Formula  Space group  measured  Functional  Remark  Formation energy [eV per atom]
LiSrP  P63/mmc  -  MACE-MPA-0 (machine-learned potential)  -  -1.0
Sc$_2$InGaN$_4$  Amm2  -  r²SCAN+D3(BJ)  -  -1.1
Au3Ag2  I4/mmm  -  r²SCAN+SOC  doubtful: it includes the strain energy of another functional's geometry  -0.1
Si3As4  Fd-3m  -  OFR2  -  0.1
CoAlSi  P2$_1$/m  -  mBEEF  -  -0.4
AgSbSe  Pmn2$_1$  -  HSE06  doubtful: it includes the strain energy of another functional's geometry  0.0
Cd$_2$Zn$_3$SSe$_4$  R3m  -  LDA  doubtful: it includes the strain energy of another functional's geometry  -0.6
SrGa$_2$B$_2$O$_7$  R32  -  r2SCAN  -  -2.5
CGeSi$_4$  P3m1  -  r2SCAN  -  0.3
ZrGaAl$_2$  I4/mmm  -  r2SCAN  -  -0.5
MoRu$_2$Si  P4/mmm  -  BEEF-vdW  -  -0.4
Li5PS  P4/mmm  -  PBEsol+D3  -  -1.0
Cs2SnF3Br  I4mm  -  LDA  -  -2.4
magnesium metavanadate  C2/m  formation enthalpy = -2208.3 kJ/mol (298 K)  RPA@r²SCAN  doubtful: it includes the strain energy of another functional's geometry  -2.5
HfZr$_2$SSe$_5$  P3m1  -  rVV10  -  -1.4
Li$_4$HfPtO$_6$  C2  -  HSE06  -  -2.2
ZnIn2SiO6  R3  -  r2SCAN  -  -2.0
Pb$_3$HgSe$_4$  P4/mmm  -  LDA  doubtful: it includes the strain energy of another functional's geometry  -0.4
RaNaSF  P4/nmm  -  HSE06  -  -2.4
Ta$_2$VPt  P4/mmm  -  rev-vdW-DF2  -  -0.3
Tl$_2$SnTe  I$\bar{4}$2d  -  r2SCAN  -  0.0
In2Ga2STe3  Pm  -  r²SCAN+rVV10  doubtful: it includes the strain energy of another functional's geometry  -0.5
ZrNbRu  I4mm  -  PBEsol  -  -0.3
V$_2$SiSb$_3$  P$\bar{4}$m2  -  HSE06  doubtful: it includes the strain energy of another functional's geometry  -0.1
CaInP  P3m1  -  RPA@r²SCAN  -  -0.7
hafnium oxide  Pmn2$_1$  HfO2 (monoclinic, P21/c): formation enthalpy = -1144.7 kJ/mol (298 K)  MACE-MPA-0+D3(BJ) (machine-learned potential)  -  -3.8
AlGa3S4Te2  Cm  -  r2SCAN  -  -0.8
LaMnGa  P4/nmm  -  HSE06  not the ground state; doubtful  -0.5
SrAsH  P2$_1$/m  -  HSE06  -  -0.8
Li$_2$PdSb  F$\bar{4}$3m  -  r²SCAN-L  -  -0.7
YAsO3  R3m  -  RPA@r²SCAN  -  -2.6
V4SiS8  F-43m  -  LDA  doubtful: it includes the strain energy of another functional's geometry  -1.1